DFT results

compound & symmetry & method & result \\
\hline
tetragonal MnCo$_2$ZnC & #123 & DFT-r2SCAN & ⟨V$_{Bader}$⟩(Mn) 10.4 Å^3; ⟨V$_{Bader}$⟩(Co) 11.3 Å^3; ⟨V$_{Bader}$⟩(Zn) 13.6 Å^3; ⟨V$_{Bader}$⟩(C) 8.7 Å^3 \\
monoclinic Y$_8$GaSn$_2$ & #12 & DFT-r2SCAN & ⟨V$_{Bader}$⟩(Y) 23.8 Å^3; ⟨V$_{Bader}$⟩(Ga) 41.1 Å^3; ⟨V$_{Bader}$⟩(Sn) 43.9 Å^3 \\